Computed values

1. α-cristobalite SiO2(101) with a single-silanol density of 4.9 nm⁻², reaction O-Si(SiCl3)Cl2* + H2O → O-SiCl2(OH)* + SiHCl3 (co-reactant's ligand exchange; following O-H* + Si2Cl6 → O-Si(SiCl3)Cl2* + HCl; the grafted Si is bonded to one O of the surface; SiCl3 = trichlorosilyl), simulation box cross-sectional area: 1.63 nm2: transition-state theory on rev-vdW-DF2//r2SCAN+rVV10 (remark: r2SCAN+rVV10 missed its lab check on barriers; a higher saddle may lie on the way; other bonds change too) log10 reaction rate (s⁻¹ per free site, from the gas, 1 Torr, 100 °C) -12.1, log10 reaction rate (s⁻¹ per free site, from the gas, 1 Torr, 200 °C) -9.2, log10 reaction rate (s⁻¹ per free site, from the gas, 1 Torr, 300 °C) -7.3, log10 reaction rate (s⁻¹ per free site, from the gas, 1 Torr, 400 °C) -5.9, lg(k/s⁻¹) for passage over the barrier from the adsorbed state at 100 °C -9.1, lg(k/s⁻¹) for passage over the barrier from the adsorbed state at 200 °C -4.6